Computed values

Task: estimate the GGA-PBEsol result for Mn2CoGa intermetallic (space group F-43m, cubic) (ε_biax = +1.6% in the (111) plane) (remark: doubtful).
Answer: electronic density of states near the Fermi level (within about 0.2 eV) 0.312 states/eV per atom, average band velocity magnitude at EF 1.707 10⁵ m/s, spin polarisation in the vicinity of the Fermi level 79.59 %, maximum local spin moment 2.667 μ_B, ΔE vs. the undeformed cell 7.606 meV atom⁻¹ and mean in-plane stress σ∥ (positive = tensile) 6.487 GPa

Q: What does HSE06 hybrid DFT give for W3MoRu2 intermetallic (space group Cmmm, orthorhombic) (at the lattice parameters of Nb3MoRu2)?
A: The electronic density of states near the Fermi level (within about 0.2 eV) is 0.639 states/eV per atom.

Q: What does BLYP give for In2AgSn2 intermetallic (space group P3m1, trigonal)?
A: The electronic density of states near the Fermi level (within about 0.2 eV) is 0.524 states/eV per atom.

Task: estimate the vdW-DF-cx result for the nickel selenide NiSe2 (space group P-3m1, trigonal) (ε_biax = +1.2% in the (0001) plane).
Answer: electronic density of states near the Fermi level (within about 0.2 eV) 0.505 states/eV per atom, average band velocity magnitude at EF 4.939 10⁵ m/s, ΔE vs. the undeformed cell 2.835 meV atom⁻¹ and mean in-plane stress σ∥ (positive = tensile) 2.030 GPa

Task: estimate the DFT-LDA result for Cd5Cu intermetallic (space group Pmmm, orthorhombic).
Answer: electronic density of states near the Fermi level (within about 0.2 eV) 0.293 states/eV per atom

Task: estimate the BEEF-vdW result for NbSnS2Se2 (space group P-6m2, hexagonal).
Answer: electronic density of states near the Fermi level (within about 0.2 eV) 0.685 states/eV per atom

Q: What does DFT-LDA give for the gold yttrium oxide AuYO2 (space group P63/mmc, hexagonal)?
A: The electronic density of states near the Fermi level (within about 0.2 eV) is 0.178 states/eV per atom.

Q: What does HSE06 hybrid DFT give for Al5N2P2As (space group R3m, rhombohedral) (ε_[1-100] = -2%, uniaxial)?
A: The electronic density of states near the Fermi level (within about 0.2 eV) is 0.018 states/eV per atom, the ΔE vs. the undeformed cell is 2.776 meV atom⁻¹ and the uniaxial tensile stress (negative in compression) is -2.769 GPa.

Q: What does GGA-PBEsol give for MgY3N (space group Pm-3m) (-3% biaxial strain in the (001) plane) (remark: doubtful: the average over energy may be far from the value at the Fermi level itself, and can even change the other way)?
A: The electronic density of states near the Fermi level (within about 0.2 eV) is 0.999 states/eV per atom.

Q: What does GGA-PBEsol give for the calcium rhodium chloride CaRhCl6 (space group R-3m, rhombohedral)?
A: The electronic density of states near the Fermi level (within about 0.2 eV) is 1.532 states/eV per atom, the second-order elastic constant C11 is 5.17 GPa, the second-order elastic constant C12 is 2.81 GPa, the second-order elastic constant C13 is 5.37 GPa, the second-order elastic constant C33 is 53.03 GPa and the second-order elastic constant C44 is 3.54 GPa.

Task: estimate the GGA-PBEsol result for Si4GePt3 (space group R3, rhombohedral).
Answer: electronic density of states near the Fermi level (within about 0.2 eV) 0.319 states/eV per atom

Q: What does GGA-PBEsol give for the ruthenium palladium silicide Ru2PdSi2 (space group P4/mbm, tetragonal)?
A: The electronic density of states near the Fermi level (within about 0.2 eV) is 0.580 states/eV per atom, the Voigt–Reuss–Hill shear modulus is 78.63 GPa, the aggregate Young's modulus Y (VRH) is 213.1 GPa, the second-order elastic constant C11 is 310.8 GPa, the second-order elastic constant C12 is 240.2 GPa and the second-order elastic constant C13 is 174.8 GPa.

Q: What does r2SCAN+rVV10+SOC give for Si5Ge3Sn2 (space group R3m) (at 1 GPa)?
A: The electronic density of states near the Fermi level (within about 0.2 eV) is 0.055 states/eV per atom.

Q: What does r2SCAN meta-GGA give for the molybdenum nickel silicide MoNiSi2 (space group P4/nmm, tetragonal)?
A: The electronic density of states near the Fermi level (within about 0.2 eV) is 0.221 states/eV per atom, the Voigt–Reuss–Hill shear modulus is 119.6 GPa, the aggregate Young's modulus Y (VRH) is 300.8 GPa, the second-order elastic constant C11 is 337.9 GPa, the second-order elastic constant C12 is 167.3 GPa and the second-order elastic constant C13 is 133.6 GPa.

Q: What does r2SCAN+rVV10 give for InGaPSb (space group R3m) (+3.6% uniaxial strain along [0001], other dimensions held)?
A: The electronic density of states near the Fermi level (within about 0.2 eV) is 0.071 states/eV per atom, the ΔE vs. the undeformed cell is 12.82 meV atom⁻¹ and the uniaxial tensile stress (negative in compression) is 4.049 GPa.

Task: estimate the r2SCAN+SOC result for CaAg2Sn intermetallic (space group P4/mmm, tetragonal).
Answer: electronic density of states near the Fermi level (within about 0.2 eV) 0.406 states/eV per atom

Q: What does LDA (VWN) give for LaZr3 intermetallic (space group Pmm2, orthorhombic)?
A: The electronic density of states near the Fermi level (within about 0.2 eV) is 1.321 states/eV per atom and the average band velocity magnitude at EF is 2.722 10⁵ m/s.

Q: What does optB88-vdW give for Ru2IrAg intermetallic (space group Pmmm, orthorhombic)?
A: The electronic density of states near the Fermi level (within about 0.2 eV) is 1.219 states/eV per atom and the average band velocity magnitude at EF is 3.290 10⁵ m/s.

Task: estimate the r2SCAN meta-GGA result for the strontium ruthenium nickel oxide SrRuNiO6 (space group P312, trigonal).
Answer: electronic density of states near the Fermi level (within about 0.2 eV) 0.425 states/eV per atom, spin polarisation in the vicinity of the Fermi level 100 % and maximum local spin moment 1.156 μ_B

Q: What does GGA-PBEsol give for the lanthanum gold silicide La2AuSi3 (space group P-6m2, hexagonal)?
A: The electronic density of states near the Fermi level (within about 0.2 eV) is 0.625 states/eV per atom, the Voigt–Reuss–Hill shear modulus is 41.73 GPa, the aggregate Young's modulus Y (VRH) is 109.0 GPa, the second-order elastic constant C11 is 147.8 GPa, the second-order elastic constant C12 is 91.52 GPa and the second-order elastic constant C13 is 61.85 GPa.

Q: What does GGA-PBEsol give for Pd3Cu5 (space group Cmmm) (+2.4% uniaxial strain along [001], other dimensions held)?
A: The electronic density of states near the Fermi level (within about 0.2 eV) is 0.466 states/eV per atom, the ΔE vs. the undeformed cell is 4.960 meV atom⁻¹ and the uniaxial tensile stress (negative in compression) is 5.257 GPa.

Task: estimate the r2SCAN meta-GGA result for SrPt2Hg3 intermetallic (space group P6/mmm, hexagonal) (+3.38% [0001]/[11-20] shear strain).
Answer: electronic density of states near the Fermi level (within about 0.2 eV) 0.382 states/eV per atom, ΔE vs. the undeformed cell 2.738 meV atom⁻¹ and shear stress 1.102 GPa

Q: What does LDA (VWN) give for Ta2Se3 (space group P21/m) (+2.4% biaxial strain in the (100) plane)?
A: The electronic density of states near the Fermi level (within about 0.2 eV) is 0.467 states/eV per atom.

Q: What does GGA-PBEsol give for Pb2Si3Ge5 (space group R3m, rhombohedral)?
A: The electronic density of states near the Fermi level (within about 0.2 eV) is 0.154 states/eV per atom, the Voigt–Reuss–Hill shear modulus is 29.22 GPa, the aggregate Young's modulus Y (VRH) is 75.00 GPa, the second-order elastic constant C11 is 98.80 GPa, the second-order elastic constant C12 is 37.99 GPa and the second-order elastic constant C13 is 34.07 GPa.

Q: What does r2SCAN+D3(BJ) give for Ca3MgCu2 intermetallic (space group P4/mmm, tetragonal) ((100) biaxial strain, ε∥ = +1%, ε⊥ = 0)?
A: The electronic density of states near the Fermi level (within about 0.2 eV) is 0.785 states/eV per atom, the ΔE vs. the undeformed cell is 1.280 meV atom⁻¹ and the mean in-plane stress σ∥ (positive = tensile) is 0.783 GPa.

Task: estimate the HSE06 hybrid DFT result for YNi intermetallic (space group Cmcm, orthorhombic) (remark: doubtful: it relaxed to a cell whose proportions differ from the given one's by over 8%).
Answer: electronic density of states near the Fermi level (within about 0.2 eV) 0.559 states/eV per atom and average band velocity magnitude at EF 5.028 10⁵ m/s

Task: estimate the PBEsol+SOC result for MoTeS4 (space group P2/m, monoclinic) ((100) biaxial strain, ε∥ = +3%, ε⊥ = 0).
Answer: electronic density of states near the Fermi level (within about 0.2 eV) 0.346 states/eV per atom, maximum local spin moment 1.670 μ_B and magnitude of the largest atomic orbital magnetic moment 0.054 μ_B

Task: estimate the M06-SX result for MnAl intermetallic (space group Pm-3m, cubic) (ε_biax = +1.6% in the (110) plane).
Answer: electronic density of states near the Fermi level (within about 0.2 eV) 0.213 states/eV per atom, spin polarisation in the vicinity of the Fermi level -47.15 % and maximum local spin moment 3.859 μ_B
When unstrained MnAl (τ, P4/mmm) is measured, the ordered moment is 1.94 μB (for Mn).

Q: What does SG4 give for the titanium vanadium carbide TiV2C2 (space group R-3m, rhombohedral)?
A: The electronic density of states near the Fermi level (within about 0.2 eV) is 0.356 states/eV per atom.

Task: estimate the r2SCAN meta-GGA result for CaYIr4 (space group F-43m).
Answer: electronic density of states near the Fermi level (within about 0.2 eV) 0.858 states/eV per atom, Voigt–Reuss–Hill shear modulus 76.59 GPa, aggregate Young's modulus Y (VRH) 203.6 GPa, second-order elastic constant C11 279.0 GPa, second-order elastic constant C12 158.1 GPa and second-order elastic constant C44 89.71 GPa

Task: estimate the HISS result for the calcium lanthanum platinum nitride CaLa2PtN (space group P4/mmm, tetragonal).
Answer: electronic density of states near the Fermi level (within about 0.2 eV) 0.691 states/eV per atom

Task: estimate the rVV10 result for Au2Br3Cl (space group Pm, monoclinic) (at a pressure of 2 GPa).
Answer: electronic density of states near the Fermi level (within about 0.2 eV) 0.710 states/eV per atom